DFT results

Al5CuO8 (F-43m) | LDA (remark: doubtful) | hole effective mass mh* harmonically averaged over directions 6.521 m0
MgSc2O4 (Imma) | r²SCAN (remark: doubtful) | hole effective mass mh* harmonically averaged over directions 2.813 m0
Hf2PbSrO6 (Imm2) | r2SCAN+rVV10 | hole effective mass mh* harmonically averaged over directions 1.793 m0
Hf2N2Se (P63/mmc) | PBEsol | hole effective mass mh* harmonically averaged over directions 0.389 m0 | VRH shear modulus G 79.22 GPa | Young's modulus (Voigt–Reuss–Hill average) 206.2 GPa | stiffness matrix element C11 287.5 GPa | stiffness matrix element C12 157.0 GPa
TiCu2BaS3Se (P1) | AK13 | hole effective mass mh* harmonically averaged over directions 0.793 m0
YGe2TaO8 (I-4m2) | mTASK | hole effective mass mh* harmonically averaged over directions 0.971 m0
Hg2Na2TeSe (C2/m) | r2SCAN+rVV10 | hole effective mass mh* harmonically averaged over directions 0.516 m0 | ΔH_mix relative to NaHgSe (C2/m) and NaHgTe (C2/m) 4.732 meV atom⁻¹
RhScLiAs (F-43m) | PBEsol | hole effective mass mh* harmonically averaged over directions 0.327 m0 | VRH shear modulus G 54.31 GPa | Young's modulus (Voigt–Reuss–Hill average) 142.4 GPa | stiffness matrix element C11 164.6 GPa | stiffness matrix element C12 106.2 GPa